Crystal  Symmetry  Case  Theory  Remark  Specific surface energy [J/m²]
tetragonal RuNiCu (110) surface  I4mm  t_film = 5.5 Å  PBE  -  2.22
monoclinic Zn3SSeTe (010) surface  Cm  t_film = 4.1 Å  PET-MAD-S 1.6+D3(BJ) (machine-learned potential)  -  0.46
rhombohedral Zr3NbC4 (11-20) surface  R-3m  t_film = 4.9 Å  PET-MAD-S 1.6 (machine-learned potential)  -  3.54
rhombohedral ordered Cd0.5Zn0.5Te (11-20) surface  R3m  t_film = 4.5 Å  PBE+D3(BJ)  -  0.40
orthorhombic TlTaS3 (010) surface  Pnma  t_film = 7.1 Å  LAK  doubtful: it includes the strain energy of another functional's geometry  0.16
orthorhombic Ni2GaAs (100) surface  Pmn2_1  t_film = 6.9 Å  PET-OMat-S (machine-learned potential)  -  1.21
monoclinic ordered CoGe0.5Si0.5 (001) surface  P2_1  t_film = 13.5 Å  AM05  doubtful: it includes the strain energy of another functional's geometry  2.35
trigonal Li5Al4 (10-10) surface  P-3m1  t_film = 7.7 Å  SevenNet-0 (machine-learned potential)  -  0.79